Calculated properties

| compound | symmetry | system | method | remark | result |
|---|---|---|---|---|---|
| H_i near the a-SiO2/a-InGaZnO4 interface | - | 6.0 Å from interface 2 in a-SiO2, bonded to 1 O for q = +1 and to 1 Si for q = -1 | HSE | one site in one model | total spin moment in charge state 0 1 μ_B; IAO-based partial atomic charge on H at total charge 0 0.01 e; maximum Hirshfeld spin moment on a single atom (H), charge state 0 0.82 μ_B |
| gaseous c-C5F8 | - | name: octafluorocyclopentene | ωB97X-D3(BJ) | - | lowest Hirshfeld (stockholder) charge at any one fluorine centre -0.08 e; maximum Hirshfeld partial charge among the F atoms -0.04 e; lowest Hirshfeld (stockholder) charge at any one carbon centre 0.06 e; maximum Hirshfeld partial charge among the C atoms 0.15 e |
| layered h-GaN (constrained to planar sheets) | - | lattice-matched in plane to wurtzite (0001), biaxially strained by -1% | HSE06 on r2SCAN+rVV10 geometries | not checked against measurements | valence band offset (this phase's VBM minus the wurtzite film's, aligned on the anions) 0.00 eV; CBM relative to the wurtzite film's CBM (anion-aligned) 0.23 eV |
| α-quartz SiO2 | P3221 | C on Si's site next to interstitial K, charge 0, C1 symmetry | HSE06 at r2SCAN's lattice | - | smallest bond length r(C–O) at the defect centre 1.318 angstrom |